Simulation summary

Formula, Space group, Case, Theory, Remark, Result
saturated GaN(10-10) with one Ga–OH bond per topmost Ga and one N–H bond per topmost N, -, "band of the Ga-O stretch of OH bonded to Ga (mixed with the antisymmetric Ga-N stretch of NH bonded to three Ga; 6 modes per cell), 1.0 nm² per periodic cell", rev-vdW-DF2, -, intensity-weighted mean harmonic frequency 616 cm-1
β-Si3N4(0001) with 6.0 NH2 and 6.0 NH per nm², -, "gain peak (mostly the antisymmetric C-H stretch of CH3 bonded to O) in the infrared difference spectrum (after less before, reacting groups only, field normal to the surface, 20 cm-1 line width) of the step N-H* + SiPh(OMe)3 → N-SiPh(OMe)2* + MeOH, 1.5 nm² cell", r²SCAN+rVV10, such values missed their lab check in r2SCAN+rVV10; the product may have lower forms, band position (harmonic approximation) 3081 cm-1
AlN, -, "N–Zr complex (N_i–Zr_Al), charge +1, C1 but nearly Cs symmetry, local vibrational mode: the only one, mainly a stretch of N-N", RPBE at r²SCAN's lattice, the structure changed as it relaxed, harmonic wavenumber ν̃ 1262 cm-1
"Ge (001) (2×1 phase, H-capped elsewhere)", -, "band of the symmetric stretch of H bonded to B and Ge (mixed with the antisymmetric stretch of H bonded to B and Ge; one mode per cell) at the reacting site after the step B2H6(g) → BH3* + BH3(g) (at the two atoms of one dimer (bare Ge and bare Ge)), 2.6 nm² per periodic cell", rev-vdW-DF2, the product may have lower forms, band position (harmonic approximation) 1375 cm-1
"hydroxylated monoclinic HfO2(-111), with 2.3 terminal OH and 2.3 bridging OH per nm²", -, "band of the bend of OH bonded to two Hf (the 4th highest in wavenumber of 7 such; one mode per cell) at the reacting site before the step O-H* + O-Hf(OH)3* → (O)2Hf(OH)2* + H2O (earlier: HfCl4 binds at O-H and loses Cl as HCl, then H2O replaces the grafted group's Cl with OH, releasing HCl (three times)), 1.3 nm² cell", rev-vdW-DF2, such values missed their lab check in r2SCAN+rVV10, band position (harmonic approximation) 738 cm-1
BN, F-43m, "interstitial N, charge +1, D2d symmetry, local vibrational mode: the only one, mainly a stretch of N-N", r²SCAN, -, harmonic wavenumber ν̃ 1692 cm-1; harmonic vibrational frequency with the defect's ¹⁴N replaced by ¹⁵N 1664 cm-1; harmonic frequency with ¹⁵N substituted for ¹⁴N at an N site 1.24 Å from the defect N atom 1664 cm-1
surface-hydroxylated α-Al2O3(0001) with bridge-bonded OH at an areal density of 15.3 nm⁻², -, "band of the symmetric Mo-F stretch of F bonded to Mo (one mode per cell) at the reacting site before the step O-H* + (O)2MoF4* → (O)3MoF3* + HF (earlier: MoF6 binds at O-H and loses F as HF, then the grafted group loses F as HF to another O-H), 1.4 nm² per periodic cell", r²SCAN+rVV10, "such values missed their lab check in r2SCAN+rVV10; less sure, as it couples to atoms that were held", band position (harmonic approximation) 624 cm-1
"Ir(111), with a quarter layer of O in fcc hollows (2×2)", -, "band of the bend of CH bonded to two C and Ru (mixed with the C-C stretch of CH bonded to two C and Ru; the 4th highest in wavenumber of 7 such; one mode per cell) at the reacting site after the step RuCp2 → C10H9Ru* + H* (RuCp2 dissociates at a C-H bond of a ring), 1.0 nm² cell", r²SCAN+rVV10, such values missed their lab check in r2SCAN+rVV10; the product may have lower forms, band position (harmonic approximation) 1194 cm-1; vibrational wavenumber in the harmonic approximation with hydrogen exchanged for deuterium 959 cm-1
α-cristobalite SiO2(101) slab bearing 4.9 single silanols (≡Si-OH) per square nanometer of surface, -, "band of the antisymmetric C-H stretch of CH3 bonded to two Al (the lower in wavenumber of 2 such; one mode per cell) at the reacting site after the step O-SiMe3* + Al2Me6 → O-Al2Me5* + SiMe4 (earlier: SiMe3(NMe2) binds at O-H and loses NMe2 as HNMe2), 1.6 nm² per periodic cell", PBEsol, such values missed their lab check in r2SCAN+rVV10; the product may have lower forms, band position (harmonic approximation) 3037 cm-1
monoclinic ZrO2, -, "O–Si complex (O_i–Si_Zr), charge -2, at a 3-fold site of O, C1 symmetry, local vibrational mode: the 2nd highest of 3", RPBE at r²SCAN's lattice, "its lab check passed, but had no case like this", harmonic wavenumber for a supercell of 72 lattice sites with single-k-point sampling 897 cm-1
zinc-blende GaP, F-43m, "O on P's site next to O on P's site, charge +2, C2v symmetry, local vibrational mode: the highest of 6 found about its light atoms, shared by the defect's O and O", PBEsol at r²SCAN's lattice, -, harmonic wavenumber for a supercell of 64 lattice sites with single-k-point sampling 439 cm-1
"H2S-covered zinc-blende ZnS(110) (one molecule per topmost Zn, degree of dissociation into SH and H equal to 1/3)", -, "loss peak (mostly the S-H stretch of hydrogen-bonded SH2 bonded to Zn; the lower in wavenumber of 2 such) in the infrared difference spectrum (after less before, reacting groups only, field normal to the surface, 20 cm-1 line width) of the step S-H* + MoO2Cl2 → S-MoO2Cl* + HCl, 1.2 nm² per periodic cell", r²SCAN+rVV10, the product may have lower forms, band position (harmonic approximation) 2177 cm-1
4H-SiC, -, "N–Si complex (N_i–Si_C), 4H polytype, charge +1, C1 symmetry, local vibrational mode: the 2nd highest of 5, in a phonon gap", RPBE at r²SCAN's lattice, "its lab check passed, but had no case like this", harmonic wavenumber ν̃ 698 cm-1
"hydroxylated hexagonal La2O3(0001), with 10.0 OH per nm²", -, "band of the O-H stretch of OH bonded to Hf and La (one mode per cell) at the reacting site after the step O-H* + O-HfCl3* → (O)2HfCl2* + HCl (earlier: HfCl4 binds at O-H and loses Cl as HCl), 1.2 nm² cell", PBEsol, such values missed their lab check in r2SCAN+rVV10; one of several forms of this termination; the product may have lower forms, band position (harmonic approximation) 3675 cm-1
clean Al(111) surface, -, "band of the symmetric Al-Mo stretch of Mo bonded to four Al, two Cl and O (mixed with the motion of the slab's own bonds; Mo-Cl stretch of Cl bonded to Mo; one mode per cell) at the reacting site after the step MoO2Cl2 → MoOCl2* + O*, 1.1 nm² per periodic cell", PBEsol, "such values missed their lab check in r2SCAN+rVV10; the product may have lower forms; less sure, as it couples to atoms that were held", band position (harmonic approximation) 343 cm-1
antiferrodistortive SrTiO3, -, "H–Mg complex (H_i–Mg_Ti), charge -1, Cs symmetry, local vibrational mode: the 2nd highest of 3, a bend or wag of H across its bond to O", HSE06 at r²SCAN's lattice, the perfect host has unstable modes in r2SCAN, harmonic wavenumber ν̃ 995 cm-1
rutile SnO2, P42/mnm, "In on Sn's site next to N on O's site, charge +4, C1 symmetry, local vibrational mode: the highest of 4, mainly a stretch of O-N", RPBE at r²SCAN's lattice, "its lab check passed, but had no case like this", harmonic wavenumber ν̃ 1241 cm-1
GaAs, -, "vacancy–B complex (V_Ga–B_Ga), charge -1, Cs symmetry, local vibrational mode: the highest of 3, mainly a stretch of As-B", RPBE at r²SCAN's lattice, -, harmonic wavenumber for a supercell of 64 lattice sites with single-k-point sampling 520 cm-1
AlAs, -, "Si–O complex (Si_Al–O_As), charge 0, C3v symmetry, local vibrational mode: the highest of 8, 2-fold degenerate", RPBE at r²SCAN's lattice, -, harmonic wavenumber for a supercell of 64 lattice sites with single-k-point sampling 497 cm-1
InP, -, "P–O complex (P_In–O_P), charge +1, C3v symmetry, local vibrational mode: the 7th highest of 7 found about its light atoms, 2-fold degenerate, in a phonon gap", r²SCAN, "its lab check passed, but had no case like this; further local modes may be missing", harmonic wavenumber ν̃ 186 cm-1
amorphous InGaZnO4 surface carrying 6.9 × 10¹⁴ OH/cm², -, "band of the symmetric N-C stretch of CH2 bonded to C and N (mixed with the C-C stretch of CH3 bonded to C; rock of CH3 bonded to C; the higher in wavenumber of 2 such; one mode per cell) at the reacting site before the step O-SiH2(NEt2)* + H2O → O-SiH2(OH)* + HNEt2 (earlier: SiH2(NEt2)2 binds at O-H and loses NEt2 as HNEt2), 1.2 nm² per periodic cell", PBEsol, "such values missed their lab check in r2SCAN+rVV10; one small patch, and a learned potential made the glass", band position (harmonic approximation) 1016 cm-1
alpha-quartz GeO2, P3121, "N on O's site next to interstitial H, charge 0, C1 symmetry, local vibrational mode: the 2nd highest of 3, a bend or wag of H across its bond to N", RPBE at r²SCAN's lattice, -, harmonic wavenumber ν̃ 1207 cm-1
bixbyite In2O3, Ia-3, "Al on In's site next to Mo on In's site, charge +3, C1 symmetry, local vibrational mode: the 2nd highest of 3 found about its light atoms, mostly of atoms other than the defect's Al, in a phonon gap", r²SCAN, "its lab check passed, but had no case like this; the structure may be metastable in r2SCAN; further local modes may be missing", harmonic wavenumber ν̃ 280 cm-1
otherwise H-covered Si(001)-2×1, -, "band of the Ge-B stretch of BH2 bonded to Ge and Si (mixed with the bend of SiH bonded to B and two Si; skeletal bend at SiH bonded to B and two Si; the lower in wavenumber of 2 such; one mode per cell) at the reacting site after the step BH3(g) → BH2* + H* (at the two atoms of one dimer (bare Si and bare Ge)), 2.4 nm² cell", r²SCAN+rVV10, "other bonds also changed, which the equation doesn't show; the product may have lower forms", band position (harmonic approximation) 536 cm-1